Simulation summary

| Crystal | Space group | System | Method | Heat of solution of iron on the gallium sublattice [eV] | Heat of solution of iron on the gallium sublattice at the solubility limit [eV] | Fe_Ga defect relaxation volume ΔV_rel [Å³] |
|---|---|---|---|---|---|---|
| Ga2Zr6C | P21/c, monoclinic | isolated Fe impurity | PBEsol | -0.35 | 0.28 | -4.2 |